[r2SCAN on r2SCAN+rVV10 geometries] bare α-Al2O3(0001), intact adsorbed benzene, coverage 0.73 per nm²: adsorbate-induced vacuum level shift relative to the adsorbate-free surface = -0.41 eV
[transition-state theory on RPBE with r2SCAN+rVV10's prefactor] a single Ir adatom at an A step (with a square microfacet), with Zn in every second site of its edge, of Ir(111) (remark: the same calculation in r2SCAN+rVV10 missed its lab check on barriers; the adatom is metastable, as it's lower once it enters or rearranges the surface; the added element's arrangement is assumed; the prefactor is assumed, and may be tenfold off): single-path rate of adatom descent at the step via atomic exchange at 25 °C = 4.9e+10 s⁻¹, single-path rate of adatom descent at the step via atomic exchange at 100 °C = 1.1e+11 s⁻¹
[B3LYP-D4/C-PCM] second transition state in the aqueous cleavage of the Hf-O bond of Hf(OH)3-OTi(OH)3 (a cluster model of doped or mixed HfO2) by HF with H3O⁺, 3 further explicit waters, etchant at 1 mol/L, its parts already together, a path on which the metal first binds the new group; at this point: 2 H transfers: Hf–O(leaving group) distance = 2.195 Å, abs(ν_imag) = 816 cm-1
[HSE06 on r2SCAN geometries] low-density non-crystalline InGaZnO4 (mass density 4.75 g/cm³), O atom (bonded to 2 In, 1 Ga and 1 Zn; 3.82 Å from the defect) at interstitial H (charge +1; as a hydroxyl; nearest metals Zn at 2.6 Å, In at 2.6 Å, In at 2.7 Å, Ga at 3.3 Å and Ga at 3.6 Å) (remark: such values missed their lab check; a learned potential made the glass; includes a lasting rearrangement of the glass; the sign means little, as η is near 1): ¹⁷O NMR quadrupolar coupling parameter C_Q = -2.90 MHz
[r²SCAN] amorphous phase of In-Ga-Zn-O with 4:2:3 cation stoichiometry, O atom (bonded to 1 In, 1 Ga and 1 Zn at 1.82 to 2.09 Å), no defects, quench #4 (remark: such values missed their lab check; a learned potential made the glass): ¹⁷O NMR quadrupolar coupling parameter C_Q = 5.43 MHz, asymmetry parameter η of the electric field gradient tensor = 0.68
[PBEsol] otherwise H-covered Si(110), band of the Ge-Si stretch of SiH3 bonded to Ge (2 modes per cell) at the reacting site after the step Si2H6(g) → SiH3* + SiH3* (at two bonded surface atoms (bare Ge and bare Ge)), 1.3 nm² cell (remark: not checked against measurements; the product may have lower forms; rough, from few k-points): infrared band strength per cell, summed over the two in-plane axes = 1.7 km/mol
[RPBE//r2SCAN+rVV10] adsorbate-free Mo(110), reaction SiH2Cl2 → SiH2Cl* + Cl* (dissociative adsorption), cell cross-section 1.12 nm² parallel to the surface (remark: r2SCAN+rVV10 missed its lab check on barriers; a lower path may exist): energy barrier measured from the adsorbed state = 0.02 eV, ETS − E(separated reactants) = -1.62 eV, Ea,rev = 0.88 eV
[ωB97M-V/SMD//B3LYP-D4] aqueous-phase scission of the silicon–oxygen bond in Si(OSiH3)(OH)2-OSiH3 (a molecular model for SiO2) by HF, associative pathway, 2 additional explicit waters, etchant concentration 1 mol/L (remark: this method missed its lab check): electronic energy ΔE of the product complex referenced to the free reactants = -49.6 kJ mol⁻¹